Simulation summary

Compound & Space group & System & Theory & Remark & Result \\
\hline
low-density amorphous InGaZnO$_4$ (4.75 g/cm³) & - & Zn atom (bonded to 4 O; 3.96 Å from the defect) at interstitial H (charge -1; as a hydroxyl; nearest metals Zn at 2.4 Å, In at 2.6 Å, In at 2.6 Å, In at 2.9 Å and Zn at 3.2 Å) & DFT-r2SCAN & not checked against measurements; a learned potential made the glass; it may ionize in a larger cell; metals trap two of the electrons, and in HSE06 such forms are almost never as stable as charge +1; without the cell's charged background, about 0.2 eV higher per unit of positive charge; with the core hole its sign may differ & Zn 1s XPS binding energy shift (initial-state approximation) referenced to the mean of all Zn sites in the defect-free film -0.69 eV; initial-state contribution to the Zn 1s binding energy shift, referenced to the same atom with no defect present -0.06 eV \\
MnP-type palladium monogermanide & - & structure optimized with r2SCAN, axes chosen so that c > a > b & r2SCAN + Boltzmann transport with a constant relaxation time & this method missed its lab check on Hall coefficients for a constant mean free path; a component's sign depends on the scattering that is assumed & ordinary Hall coefficient R$_0$ at 295 K in a weak field parallel to a (negative for electron-like carriers) -0.300 ×10⁻¹⁰ m³/C; ordinary Hall coefficient R$_0$ at 295 K in a weak field parallel to b (negative for electron-like carriers) -2.60 ×10⁻¹⁰ m³/C; ordinary weak-field Hall coefficient at 295 K with the field along the c axis (negative for electron-like carriers) 0.507 ×10⁻¹⁰ m³/C; ordinary R$_H$ at 295 K (low-field limit, directional average, negative if electron-like) -0.797 ×10⁻¹⁰ m³/C \\
m-ZrO$_2$($\bar{1}$11) fluorinated to 18.0 F per nm² & - & etch step *ZrF5 + *O + HF(g) + H2O(g) → *ZrF5-F + *O-H + H2O(g) (HF splitting its H-F bond over ZrF5 and O, with H2O as the proton's relay), 1.33 nm² slab cell & ωB97M-V//r2SCAN+rVV10 & not checked against measurements; other bonds change too; the product is barely a minimum; the product isn't quite the equation's; the surface is metastable, as it has a lower form & energy of reaction from the isolated reactants to the adsorbed products, without desorption -0.82 eV; desorption energy of the gaseous reaction product 0.89 eV \\
monoclinic hafnium(IV) oxide & P2$_1$/c & Al$_\text{Hf}$–H$_\text{i}$ complex, charge -1, spin 1/2, about C1 symmetry, nucleus: Al with 6 O at 1.87 to 2.13 Å, part of the defect, 4.24 Å from the atom with the most spin & r2SCAN on HSE06 geometries & this charge is never the stable one & quadrupole coupling constant C$_Q$(²⁷Al) 5.74 MHz; spin density integrated over the atom's Voronoi cell 0.000 electrons \\
C$_2$H$_2$(ads) → 2 CH(ads) on Rh(111) with 15.9 preadsorbed Zn atoms per nm² & - & slab cell with a surface area of 1.01 nm² & rev-vdW-DF2 & this method missed its lab check on clean surfaces' barriers; the saddle has no imaginary mode on a rigid slab; the clean surface's value is doubtful & ΔΔE_TS (covered − clean, each vs. gas phase) 3.85 eV \\
alpha-quartz SiO2 & P3221 & Fe on Si's site, charge -2, spin 2, about C2 symmetry, nucleus: O with 2 Si at 1.59 to 1.63 Å, 4.44 Å from the atom with the most spin, mean of 2 alike & r2SCAN on HSE06 geometries & in a test radical the isotropic part was over 25% off the all-electron value & ¹⁷O Fermi contact term -1.02 MHz; anisotropic part b of the ¹⁷O hyperfine interaction (A∥ = a$_{iso}$ + 2b) -0.16 MHz \\
SiGe (F-43m) with 6.25% of the Si atoms replaced by P (1.5×10²¹ cm⁻³) & - & ordered alloy, periodic dopants in charge state q = 0, undoped lattice parameters from r2SCAN, w/o SOC & HSE06 on r2SCAN geometries & not checked against measurements; the sampled k-points may miss some valleys & ε$_F$ − ε$_c$ 0.353 eV \\
reaction Ni(CH2CHCH2)(Cp)* + H* → Ni(Cp)* + CH3CHCH2* on Al/Ni-terminated NiAl(110) & - & - & optB88-vdW//rev-vdW-DF2 & this method puts whole depositions too far uphill & energy change of the surface reaction, each species adsorbed on its own -1.51 eV \\
Dy2O3 & Ia-3 & Cl on O's site & DFT-HSE06 & a lower state may be missing; a charge may not be stable; a further charge may be stable; this method missed its lab check & lowest value of q among the stable charge states -1 e \\
pristine C54 TiSi$_2$(001) & - & surface Ti atom (bonded to 7 Si, and to Cl of the adsorbate; 0.1 Å above the adsorbate-free surface's top heavy atom) beside reacted AlMe2Cl (inserted into a surface bond), at a coverage of 0.64/nm² & r2SCAN ΔSCF on r2SCAN+rVV10 geometries & its lab check passed, but had no case like this; the thin slab distorts; the surface is metastable, as it has a lower form; other products may be lower & Ti 2p3/2 CLS relative to the substrate component 0.69 eV; initial-state term of ΔE$_B$(Ti 2p3/2) relative to the substrate line 1.04 eV; ΔBE_final(Ti 2p3/2) vs. substrate peak -0.35 eV \\
clean w-ZnO(10$\bar{1}$0) & - & reaction Zn(OCH3)2* + 2 H* (on O) → Zn vacancy holding 2 H + Zn(OCH3)2(g) at a top Zn atom (originally bonded to 3 O), 1.34 nm² slab cell & rev-vdW-DF2//r2SCAN+rVV10 & not checked against measurements & energy to desorb the etch product 3.20 eV \\
gas-phase dissociative ionization e⁻ + Ni(vtms)(CO)2 → Ni(vtms)(CO) + CO⁺ + 2 e⁻ & - & vtms: vinyltrimethylsilane & B2GP-PLYP-D3(BJ)//ωB97X-D3(BJ) & not checked against measurements & 0 K thermochemical threshold energy 15.77 eV \\
t-Hf$_{0.5}$Zr$_{0.5}$O$_2$:Al (P42/nmc) with 12.5% Al on the cation sublattice and 3.12% charge-compensating V_O on the O sublattice & - & film constrained in plane to the (001) net of the polar phase, biaxially strained by -2%, own lowest-energy orientation, alloy modeled by one Hf$_{14}$Zr$_{14}$Al$_4$O$_{62}$ SQS & r2SCAN+rVV10 & not checked against measurements; the tetragonal cell is distorted, and is tetragonal only on average & average high-frequency dielectric constant ε$_∞$ 4.70 \\
otherwise H-passivated 4H-SiC(0001) surface with bilayer-high steps & - & reaction SiCl3CH3(g) → SiCl2CH3* + Cl* (dissociative adsorption; SiCl2CH3 goes to the C atom and Cl to the Si atom) at an atom of a step's edge and the lower terrace's nearest (bare C and bare Si), in-plane supercell area 2.62 nm² & transition-state theory on rev-vdW-DF2//r2SCAN+rVV10 & r2SCAN+rVV10 missed its lab check on barriers & log10 of the number of barrier crossings per second per free site from the gas at 1 Torr, 1100 °C 1.9; log10 of the number of barrier crossings per second per free site from the gas at 1 Torr, 1350 °C 1.8; log10 of the number of barrier crossings per second per free site from the gas at 1 Torr, 1600 °C 1.7; log10[k(1100 °C)/s⁻¹], starting from the adsorbed state 11.5; log10[k(1350 °C)/s⁻¹], starting from the adsorbed state 11.6; log10[k(1600 °C)/s⁻¹], starting from the adsorbed state 11.6 \\
β-Si3N4(0001) with 6.0 NH2 and 6.0 NH per nm² & - & band of the rock of NH2 bonded to Si (7 modes per cell) at the reacting site before the step N-H* + MoF6 → N-MoF5* + HF, 1.5 nm² cell & r2SCAN+rVV10 & such values missed their lab check in r2SCAN+rVV10 & harmonic vibrational frequency (intensity-weighted average) 871 cm^-1; harmonic frequency with H replaced by D 685 cm^-1 \\
aqueous cleavage of the Si-Si bond of SiH2(OH)-SiH2PH2 (a cluster model of phosphorus-doped silicon) by HF & - & 3 additional explicit water molecules, 1 M etchant, associative mechanism & ωB97M-V/SMD//B3LYP-D4 & this method missed its lab check & ΔE$_{elec}$ of the reactant complex vs. separated reactants -28.2 kJ/mol; E$_{el}$(TS1) − E$_{el}$(separated reactants) for Si–F bond formation with H transfer 2.2 kJ/mol; E$_{elec}$ rel. to isolated reactants (INT, adduct) -8.9 kJ/mol; electronic energy of the second transition state relative to the separated reactants (Si-Si breaks and 2 H transfers) 27.4 kJ/mol; electronic energy change from the isolated reactants to the product complex -145.0 kJ/mol \\